| crystal | system | theory | Zn-O distance (bond to the leaving group) [Å] | magnitude of the imaginary frequency [cm-1] |
|---|---|---|---|---|
| second transition state in the aqueous cleavage of the Zn-O bond of Zn(OH)(H2O)2-OZn(OH)(H2O)2 (a cluster model of an oxide of In, Ga, Zn or Sn, such as IGZO or ITO) by H2SO4 | 3 further explicit waters, etchant at 1 mol/L, its parts already together, a path on which the metal first binds the new group; at this point: Zn-O breaks and H transfer | B3LYP-D4/C-PCM | 2.682 | 98 |